At the r2SCAN+U level, MnF4 (P-421m) (element: Li) shows a mean binding energy of Li in the voids of 5.72 eV per atom, a mean voltage on filling with Li of 5.72 V, a swelling on filling with Li of 12.2 %, a Li atoms taken up per formula unit of 0.5 and an energy above rivals once filled with Li of 25 meV per atom.
At the r2SCAN+rVV10 level, RuI2F4 (C2/m) shows a volume of 19.2 Å³/atom.